Simulation summary

When CsCl-type hafnium mononitride is calculated with DFT-r2SCAN, the site magnetic moment (max.) is 0.07 μB, the magnetisation μ_0M is 0.07 T and the magnitude of the spin polarisation of the Fermi-level density of states is 18 %.
When F7Mn2W (space group P-1) is calculated with r²SCAN+U, the mass density is 5.34 g/cm^3 and the formation energy ΔE_cp relative to the most competing phases is 66 meV atom⁻¹.
We ran DFT-r2SCAN on Ni3InH (space group Pm-3m) and found that its incompressibility is 183 GPa.
We ran r²SCAN+rVV10 on As2InK3 (space group Ibam) and found that its computed band gap is 0.96 eV.